Computed values

In vacancy in freestanding monolayer InSe | r2SCAN+rVV10 with spin–orbit coupling (remark: a lower state was found; such values missed their lab check) | ε(+/2+) − E_v -0.71 eV | E_c − ε(+/2+) 2.76 eV | CTL (+2/+1) w.r.t. vacuum -6.96 eV
Zr substitution at Mo paired with a neighbouring H adatom, free-standing 2D 2H-MoS2 | HSE06 (remark: the same atoms are lower as another defect; such values missed their lab check) | ε(0/+) − E_v -0.06 eV | E_c − ε(0/+) 2.28 eV | CTL (+1/0) w.r.t. vacuum -6.43 eV | ε(−/0) − E_v 0.87 eV | E_c − ε(−/0) 1.35 eV | CTL (0/-1) w.r.t. vacuum -5.51 eV
4H-silicon carbide, Nb-for-C substitution, Wyckoff 2a site, 4-fold coordinated by Si, mean neighbour distance 1.89 Å | DD-RSH-CAM (remark: less sure for a partly filled d or f shell; a charge may not be stable) | ε(0/+) − E_v 2.63 eV | E_c − ε(0/+) 0.71 eV | ε(−/0) − E_v 2.75 eV | E_c − ε(−/0) 0.59 eV
ZnInGaO4 (R3m), Au on In's site | DD-RSH-CAM (remark: spin-orbit coupling matters here, and is left out; less sure for a partly filled d or f shell; a charge may not be stable; the host's gap may be too wide) | ε(2−/−) − E_v 4.46 eV | E_c − ε(2−/−) 0.01 eV
free-standing 2H-WSe2 monolayer with an adsorbed Ag atom | HSE06 (remark: such values missed their lab check) | ε(0/+) − E_v 0.78 eV | E_c − ε(0/+) 1.30 eV | CTL (+1/0) w.r.t. vacuum -4.70 eV | ε(−/0) − E_v 2.16 eV | E_c − ε(−/0) -0.08 eV | CTL (0/-1) w.r.t. vacuum -3.31 eV
interstitial Zn in amorphous AlN, averaged over the lowest-energy site in each cell | PBEsol on r2SCAN geometries (remark: not checked against measurements; a learned potential made the glass) | ε(0/2+) − E_v 1.13 eV
rutile GeO2 (P42/mnm), Si on O's site | r2SCAN with HSE06 band edges (remark: an unsure finite-size correction; the host's gap may be too narrow; the carriers probably lie mostly on the host's atoms) | ε(2+/4+) − E_v 2.32 eV | E_c − ε(2+/4+) 1.44 eV
ordered Hf0.5Zr0.5O2 (#7), Ag-for-Hf substitution, ordered alloy, lowest-energy configuration for each charge state | r2SCAN (remark: not checked against measurements) | ε(2−/−) − E_v 1.30 eV | pressure coefficient of the (-1/-2) charge transition level with respect to the valence band edge 30 meV/GPa | shift per unit pressure of the (-1/-2) trap depth measured from the conduction band edge, E_C − E_T -17 meV/GPa
diamond cubic silicon, substitutional Al impurity paired with a lattice vacancy, spin magnetic moments of 0 and 1 μB in charge states +1 and 0, respectively | r2SCAN (remark: this method missed its lab check) | ε(0/+) − E_v 0.02 eV | E_c − ε(0/+) 0.75 eV
nitrogen incorporated in place of oxygen in an amorphous oxide of In, Ga and Zn in the atomic ratio 2:1:2, O site, first coordination shell in the undefected structure: 2 Ga (1.78, 1.91 Å) + 1 In (2.15 Å) | HSE06 (remark: a learned potential made the glass; not checked against measurements, and a related check on crystals missed; one site in one model) | ε(−/+) − E_v 1.97 eV
m-zirconia, Na-for-Zr substitution | HSE06 (remark: the host's gap may be too narrow) | ε(0/+) − E_v 0.81 eV | E_c − ε(0/+) 4.45 eV | ε(−/0) − E_v 1.58 eV | E_c − ε(−/0) 3.69 eV | ε(3−/−) − E_v 1.60 eV | E_c − ε(3−/−) 3.67 eV
Nb_Ti in free-standing monolayer TiS3 | rev-vdW-DF2 (remark: such values missed their lab check) | ε(0/+) − E_v -0.06 eV | E_c − ε(0/+) 0.36 eV | CTL (+1/0) w.r.t. vacuum -5.64 eV
α-silicon nitride, Ag interstitial defect | DD-RSH-CAM (remark: a lower state may be missing; less sure for a partly filled d or f shell; a charge may not be stable; this method missed its lab check) | ε(0/+) − E_v 5.70 eV | E_c − ε(0/+) 1.55 eV | ε(−/0) − E_v 5.77 eV | E_c − ε(−/0) 1.48 eV
orthorhombic tantalum(V) nitride, Ti interstitial defect | r2SCAN with HSE06 band edges (remark: a lower state may be missing; less sure for a partly filled d or f shell; a charge may not be stable) | ε(3+/4+) − E_v 1.51 eV | E_c − ε(3+/4+) 0.76 eV | ε(2+/3+) − E_v 1.66 eV | E_c − ε(2+/3+) 0.61 eV | ε(+/2+) − E_v 2.18 eV | E_c − ε(+/2+) 0.09 eV
zinc-blende Si0.5Ge0.5 (#216), vacant Si site, ordered alloy, total magnetic moment 2 μB for q = 0 and 3 μB for q = -1, metastable configuration for q = 0 | HISS (remark: the spin is unsure; this method missed its lab check) | ε(−/0) − E_v 0.53 eV | E_c − ε(−/0) 0.82 eV
wurtzite zinc oxide, C-for-O substitution | HSE06 (remark: the host's gap may be too narrow) | ε(3+/4+) − E_v 0.76 eV | E_c − ε(3+/4+) 1.78 eV | ε(0/3+) − E_v 1.42 eV | E_c − ε(0/3+) 1.13 eV | ε(−/0) − E_v 2.19 eV | E_c − ε(−/0) 0.35 eV
wurtzite BeO (P63mc), Ge on Be's site | r2SCAN with HSE06 band edges (remark: the host's gap may be too narrow) | ε(−/0) − E_v 7.47 eV | E_c − ε(−/0) 2.09 eV | ε(2−/−) − E_v 7.86 eV | E_c − ε(2−/−) 1.70 eV
m-hafnium oxide, Rh interstitial defect, spin magnetic moments of 1 and 0 μB in charge states +4 and +3, respectively | r2SCAN (remark: an unsure charge correction; one charge would lose its carrier to a band; the host itself traps this carrier about as well; this method missed its lab check) | ε(3+/4+) − E_v -0.20 eV | E_c − ε(3+/4+) 4.79 eV
substitutional Ti on the Mo site next to Te vacancy in freestanding 2H-MoTe2 monolayer | rev-vdW-DF2 (remark: such values missed their lab check) | ε(2−/−) − E_v 1.08 eV | E_c − ε(2−/−) 0.02 eV | CTL (-1/-2) w.r.t. vacuum -4.00 eV
sinoite (disilicon dinitride oxide), Ce-for-Si substitution | HSE06 (remark: less sure for a partly filled d or f shell; the host's gap may be too narrow; not checked against measurements) | ε(0/+) − E_v 0.45 eV | E_c − ε(0/+) 6.15 eV | ε(−/0) − E_v 3.41 eV | E_c − ε(−/0) 3.18 eV | ε(3−/−) − E_v 6.09 eV | E_c − ε(3−/−) 0.51 eV
ordered In0.125Al0.875N (#8), Mo-for-Al substitution, atomically ordered alloy, substitution at the 4b Wyckoff site, 4 neighbouring N atoms, average site–N distance 1.90 Å | r2SCAN with HSE06 band edges (remark: less sure for a partly filled d or f shell; an unsure finite-size correction; the host's gap may be too narrow) | ε(2+/3+) − E_v 1.15 eV | E_c − ε(2+/3+) 3.38 eV
zinc-blende GaAs (F-43m), interstitial Ru, in its lowest form at each charge | HSE06 | ε(0/+) − E_v 0.59 eV | pressure coefficient of the (+1/0) charge transition level with respect to the valence band edge 13 meV/GPa | shift per unit pressure of the (+1/0) trap depth measured from the conduction band edge, E_C − E_T 104 meV/GPa
free-standing 2H-WS2 monolayer with an adsorbed Cl atom | r2SCAN+rVV10 with spin–orbit coupling (remark: such values missed their lab check) | ε(0/+) − E_v -0.19 eV | E_c − ε(0/+) 1.90 eV | CTL (+1/0) w.r.t. vacuum -5.91 eV | ε(−/0) − E_v 0.88 eV | E_c − ε(−/0) 0.83 eV | CTL (0/-1) w.r.t. vacuum -4.84 eV
alpha-quartz silica, P-for-Si substitution paired with a vacant O site, total magnetic moment 0 μB for q = +3 and 1 μB for q = +2, metastable configuration at q = +2 | HISS (remark: it has rearranged away from the named sites; the pair isn't bound at some charges; an unsure charge correction; this method missed its lab check) | ε(2+/3+) − E_v 3.91 eV | E_c − ε(2+/3+) 5.06 eV
Mo interstitial in hydrogenated amorphous silicon nitride (a-SiN:H, 20 at.% H), averaged over the lowest-energy site in each cell | r2SCAN (remark: not checked against measurements; the glass is a bond-switching model; the guest binds to a flaw of the glass in some cells; charge or spin leaves the guest in some cells; inside a band) | ε(3+/4+) − E_v -0.53 eV
1T-hafnium disulfide (#164), Nb-for-Hf substitution | r2SCAN+rVV10 with HSE06 band edges (remark: less sure for a partly filled d or f shell; this method missed its lab check) | ε(0/+) − E_v 1.11 eV | E_c − ε(0/+) 0.75 eV | ε(−/0) − E_v 1.40 eV | E_c − ε(−/0) 0.46 eV
interstitial O in amorphous In-Ga-Zn oxide (In:Ga:Zn = 2:3:1), at a site where it rests at charge 0 as a peroxide ion, with O bonded to In at 2.16 Å, In at 2.26 Å, and O bonded to In at 2.16 Å, In at 2.24 Å | HSE06 (remark: a learned potential made the glass; not checked against measurements, and a related check on crystals missed; one site in one model) | ε(2−/0) − E_v 1.31 eV
zirconium silicate (#141), vacant O site paired with a H interstitial defect, lowest-energy structure taken separately for each charge | DD-r2SCAN (remark: not checked against measurements) | ε(2−/−) − E_v 6.35 eV | pressure coefficient of the (-1/-2) charge transition level with respect to the valence band edge 23 meV/GPa | shift per unit pressure of the (-1/-2) trap depth measured from the conduction band edge, E_C − E_T 4 meV/GPa
sapphire (alumina), Ca-for-Al substitution | HSE06 (remark: a lower state may be missing; a charge may not be stable; the host's gap may be too narrow; not checked against measurements) | ε(−/0) − E_v 0.95 eV | E_c − ε(−/0) 7.16 eV
nitrogen incorporated in place of oxygen in an amorphous oxide of In, Ga and Zn in the atomic ratio 1:1:4, O site originally coordinated by two Ga at 1.84 and 1.88 Å and two Zn at 2.02 and 2.25 Å | r2SCAN (remark: a learned potential made the glass; not checked against measurements, and a related check on crystals missed; one site in one model; includes a lasting rearrangement of the glass) | ε(−/+) − E_v 0.67 eV
wurtzite GaN (P63mc), Ga on N's site, net spin 1 μB at charge +3 and 2 μB at charge +2, in a metastable form at charge +2 | HISS (remark: one charge is never the lowest (negative U); this method missed its lab check) | ε(2+/3+) − E_v 1.37 eV | E_c − ε(2+/3+) 2.68 eV
cubic yttrium oxide, Mo interstitial defect | DD-RSH-CAM (remark: a lower state may be missing; less sure for a partly filled d or f shell; the host's gap may be too wide; this method missed its lab check) | ε(+/2+) − E_v 4.41 eV | E_c − ε(+/2+) 2.67 eV | ε(0/+) − E_v 5.46 eV | E_c − ε(0/+) 1.62 eV